Simulation summary

Calculations on a freestanding HfO2 membrane with (010) faces and 4 cation layers, derived from the polar oIII polymorph (Pca2_1) (top and bottom surfaces each losing 2 O per 26 Å² cell and gaining 2 F per O lost, polar direction c) with r2SCAN+rVV10 (remark: not checked against measurements; it may have no barrier to the lower form; only metastable) yield an effective coordination number (ECoN) of cation layer 1 from the higher-vacuum-level surface of 6.2, an effective coordination number (ECoN) of cation layer 2 from the higher-vacuum-level surface of 6.8, an effective coordination number (ECoN) of cation layer 3 from the higher-vacuum-level surface of 6.5 and an effective coordination number (ECoN) of cation layer 4 from the higher-vacuum-level surface of 6.7.

Calculations on a freestanding ZrO2 membrane with (001) faces and 6 cation layers, derived from the polar oIII polymorph (Pca2_1) (polar axis along c, 1×2 supercell, 1 O²⁻ transferred from the negative to the positive surface per 53 Å²) with r2SCAN+rVV10 (remark: not checked against measurements) yield a layer-resolved ECoN, cation layer 1 from the positive (P+) polar surface of 4.8, a layer-resolved ECoN, cation layer 2 from the positive (P+) polar surface of 6.6, a layer-resolved ECoN, cation layer 3 from the positive (P+) polar surface of 6.8, a layer-resolved ECoN, cation layer 4 from the positive (P+) polar surface of 6.7, a layer-resolved ECoN, cation layer 5 from the positive (P+) polar surface of 6.4 and a layer-resolved ECoN, cation layer 6 from the positive (P+) polar surface of 5.1.

Calculations on a freestanding Hf0.5Zr0.5O2 membrane with (111) faces and 5 cation layers, derived from the polar oIII polymorph (Pca2_1) (P ∥ c, alternating Hf/Zr planes, 1 H2O(ads)/45 Å² on each face) with r2SCAN+rVV10 (remark: not checked against measurements) yield a layer-resolved ECoN, cation layer 1 from the positive (P+) polar surface of 5.9, a layer-resolved ECoN, cation layer 2 from the positive (P+) polar surface of 6.7, a layer-resolved ECoN, cation layer 3 from the positive (P+) polar surface of 6.6, a layer-resolved ECoN, cation layer 4 from the positive (P+) polar surface of 6.5 and a layer-resolved ECoN, cation layer 5 from the positive (P+) polar surface of 6.0.